{"formula": "single adatom of W on Ru(0001) with one quarter of its top-layer sites taken by Mg", "xc": "PBEsol", "remark": "the added element's arrangement is assumed", "energy change on exchange with a surface atom [eV]": -1.526}
{"formula": "a single Pb adatom on Rh(110)", "xc": "PBEsol", "energy change on exchange with a surface atom [eV]": 0.738}
{"formula": "Pt adatom on Ag(110)", "xc": "r²SCAN+rVV10", "remark": "the adatom is metastable, as it's lower once it enters or rearranges the surface", "energy change on exchange with a surface atom [eV]": -0.417}
{"formula": "single adatom of Cu on Al(111) with one quarter of its top-layer sites taken by Mg", "xc": "r²SCAN+rVV10", "remark": "the added element's arrangement is assumed", "energy change on exchange with a surface atom [eV]": -0.429}